Compound; Space group; Theory; Remark; Magnetic moment [μB per atom]
Zn₂MnSr₂As₂O₂; I4/mmm, tetragonal; DFT-r2SCAN; the magnetic order is undecided; 0.5
AlInZnO₄; Cmcm, orthorhombic; r2SCANh; -; 0.0
InLiF₄; Pbcn, orthorhombic; DFT-HSE06; -; 0.0
NbDyO₄; I4₁/a, tetragonal; DFT-HSE06; 4f moments left out; 0.0
CrK₂O₃; Cmc2₁, orthorhombic; r2SCAN+U; the magnetic order is undecided; 0.3
WTaAgO₆; Ima2, orthorhombic; r2SCAN+rVV10; -; 0.0
Ge₂Te₃; R3̄m, rhombohedral; optB86b-vdW; -; 0.0
Hg₂AgBSe₄; I4̄, tetragonal; r2SCAN+rVV10; -; 0.0